Within r²SCAN, In5Ga2P5As2 (No. 44) is found to have a formation energy of -0.38 eV/atom.

Within LDA, ordered Hf0.5Zr0.5Se0.5Te2.5 (No. 6) (remark: doubtful: it includes the strain energy of another functional's geometry) is found to have a formation energy of -0.73 eV/atom.

Within SOGGA, Ti2Cr2N3 (I4/mmm) is found to have a formation energy of -1.25 eV/atom.

Within HSE, NbIrCuAl5 (No. 156) (remark: doubtful: it includes the strain energy of another functional's geometry) is found to have a formation energy of -0.45 eV/atom.

2H-WSSe was studied in LAK (remark: doubtful: it includes the strain energy of another functional's geometry), where its formation energy equals -0.37 eV/atom.

Within GGA-PBEsol, Ag3BiTe4 (No. 12) is found to have a formation energy of -0.06 eV/atom.

Ba2GeTe3 (No. 164) was studied in PET-OMat-S (machine-learned potential), where its formation energy equals -1.14 eV/atom.

Within BEEF-vdW, CaMg5ZnCu (C2/c) (remark: doubtful: it includes the strain energy of another functional's geometry) is found to have a formation energy of -0.09 eV/atom.